Simulation summary

Q: What does r2SCAN meta-GGA give for a neutral vacancy on the N sublattice (VN) in GaHf3N2 (space group P63/mmc) (N-rich conditions)?
A: The defect formation energy is 3.90 eV.

Task: estimate the r2SCAN meta-GGA result for a neutral vacancy on the O sublattice (VO) in triclinic copper(II) tungstate (O-rich conditions).
Answer: defect formation energy 3.06 eV

Task: estimate the r2SCAN+U result for a neutral O vacancy in Ba2NiWO6 (space group Fm-3m) (O-rich).
Answer: defect formation energy 5.73 eV

Task: estimate the r2SCAN+rVV10 result for a neutral vacancy on the Cd sublattice (VCd) in Cd5OS4 (space group I-4m2) (Cd-rich conditions).
Answer: defect formation energy 3.92 eV